Calculated properties

HSE run on O vacancy–Cl complex in the interface region of Al2O3 on the As-terminated (001) surface of In0.5Ga0.5As, located 1.0 Å into the amorphous Al2O3 film from interface 1, the upper As-terminated (001) In0.5Ga0.5As surface (remark: one site in one model; one charge is only metastable; the glass itself may hold the carrier; the defect moves or rebonds away from this site; includes a wider rearrangement of the stack; this method missed its lab check) finished: defect transition level (+1/-1) above E_V of In0.5Ga0.5As = 0.58 eV